First-principles data

DFT-r2SCAN run on Tb2SmPmN4 (P2/m) finished: valence-band separation E_v1 − E_v2 = 0.00 eV
DFT-r2SCAN run on Sn2Co2VNb (Pm) finished: valence-band separation E_v1 − E_v2 = 0.00 eV
DFT-r2SCAN run on Mg9Si5 (R-3) finished: valence-band separation E_v1 − E_v2 = 0.00 eV
r²SCAN+rVV10 run on C20H11ClN2O2 (P-1) finished: valence-band separation E_v1 − E_v2 = 0.16 eV
r²SCAN+rVV10 run on C18H18O6Zn (C2) finished: valence-band separation E_v1 − E_v2 = 0.00 eV
DFT-r2SCAN run on W3CeRb2O12 (R-3m) finished: valence-band separation E_v1 − E_v2 = 0.07 eV
DFT-r2SCAN run on MgCs3H5 (I4/mcm) finished: valence-band separation E_v1 − E_v2 = 1.00 eV
r²SCAN+rVV10 run on NbAgBa3S6 (R-3c) finished: valence-band separation E_v1 − E_v2 = 0.00 eV